Computed values

Formula, Space group, System, Method, Remark, ΔEf [eV per atom]
Ti4CrMoFe2, "P4/mmm, No. 123", -, DFT-PBEsol, -, -0.20
TaPt5, "P-62m, No. 189", -, PET-OMat-S (machine-learned potential), -, -0.49
LuV2, "P6/mmm, No. 191", -, DFT-HSE06, -, 0.43
MoAs, Cmcm, -, mBEEF, doubtful: it includes the strain energy of another functional's geometry, -0.18
V2MoSe6, "P-1, No. 2", "ordered, space group P-1", BEEF-vdW, doubtful: it includes the strain energy of another functional's geometry, -0.57
SrCuAs, "I4_1md, No. 109", -, DFT-r2SCAN, -, -0.90
HfPt2Al, "Fm-3m, No. 225", -, DFT-HSE06, -, -1.15
Mg2TaN3, "C2/c, No. 15", -, DFT (LDA), doubtful: it includes the strain energy of another functional's geometry, -1.39
InGa3PAs2Sb, "P1, No. 1", -, PET-OMAD-S (machine-learned potential), -, -0.23
NbCo4Mo, C2/m, -, MACE-MPA-0 (machine-learned potential), -, 0.05
In2Al3AsBi4, "R3m, No. 160", -, DFT-PBEsol, -, 0.04
In2PbZnCl6, R-3, -, DFT-r2SCAN, -, -1.16
YAuSnS3, "Cmcm, No. 63", -, PET-MAD-S 1.6+D3(BJ) (machine-learned potential), -, -1.23
Nb2Rh2TlSb, I-42d, -, DFT (LDA), doubtful: it includes the strain energy of another functional's geometry, -0.32
ScZrP2, "Fd-3m, No. 227", -, DFT-PBEsol, -, -1.54
Sc3HfAg4, I4/mmm, I4/mmm order with 50% unlike pairs, r2SCAN+SOC, doubtful: it includes the strain energy of another functional's geometry, -0.17
In8P3Sb5, "Cm, No. 8", "Cm-type order, 46% pairs of dissimilar atoms", DFT-r2SCAN, -, -0.24
MgCu2SiS2TeSe, "Cc, No. 9", -, DFT-r2SCAN, -, -0.50
Ag12In3Sn, "Im-3m, No. 229", -, DFT-r2SCAN, -, -0.02
Ta5Nb3N6, "C2/m, No. 12", -, PET-OMat-S (machine-learned potential), -, -0.96
Ta6W5Ru, "Immm, No. 71", -, DFT-HSE06, -, -0.21
SrNiZnSi, R3m, -, DFT-r2SCAN, -, -0.40
CaNiCl4, "I4/mcm, No. 140", -, DFT-PBEsol, -, -1.43
Fe5Hg, "Cmmm, No. 65", -, DFT-PBEsol, -, 0.24
CdMg3Se4, Pmm2, -, MACE-MPA-0 (machine-learned potential), -, -1.10
MgSn, "Pm-3m, No. 221", -, DFT-r2SCAN, -, -0.03
FeP2S4, "C2/m, No. 12", -, DFT-PBEsol, -, -0.13
TaVIr2, I4mm, -, DFT-r2SCAN, -, -0.60
Ga2SSe2, "P-3m1, No. 164", -, rev-vdW-DF2, -, -0.48
Nb3Te2, "I4/mmm, No. 139", -, vdW-DF2, doubtful: it includes the strain energy of another functional's geometry, -0.13
YIn2Hf3C5N, "P1, No. 1", -, DFT-PBEsol, -, -0.19
ZrRuSi, "Imm2, No. 44", -, DFT-r2SCAN, -, -0.72